Simulation summary

Task: estimate the PBE0-1/3 result for Zr9Si15Ge2C22 (space group P3) (dopants on nearby sites).
Answer: largest spin moment on one atom 0.000 μB

Task: estimate the HISS result for an atomically thin sheet of Hf3VS2Se6 (space group Cm) (layer count 2).
Answer: largest spin moment on one atom 1.792 μB

Q: What does r²SCAN+rVV10 give for a neutral H-site vacancy (V(H)) in heterogenite (HCoO2) (space group R-3m) (calculated in a cell of 64 atoms) (remark: doubtful: the cell's symmetry or starting geometry may have kept it from a lower structure)?
A: The largest spin moment on one atom is 0.158 μB.

Task: estimate the DFT (PBEsol) result for V substituting for Cu in CuMoO4-III (space group P-1) (1 in 4) (remark: not the ground state).
Answer: largest spin moment on one atom 0.470 μB